Computed values

orthorhombic Ag3SbSe4 (space group No. 31) by r2SCAN+rVV10 -> vibrational Helmholtz free energy at 50 K 19 meV/atom, vibrational Helmholtz free energy at 100 K 10 meV/atom, vibrational Helmholtz free energy at 200 K -22 meV/atom, vibrational Helmholtz free energy at 298 K -65 meV/atom, vibrational Helmholtz free energy at 600 K -242 meV/atom, vibrational Helmholtz free energy at 1000 K -536 meV/atom
trigonal TlSb3F18 (space group No. 147) by r2SCAN+rVV10 -> vibrational Helmholtz free energy at 50 K 55 meV/atom, vibrational Helmholtz free energy at 100 K 52 meV/atom, vibrational Helmholtz free energy at 200 K 38 meV/atom, vibrational Helmholtz free energy at 298 K 15 meV/atom, vibrational Helmholtz free energy at 600 K -92 meV/atom, vibrational Helmholtz free energy at 1000 K -291 meV/atom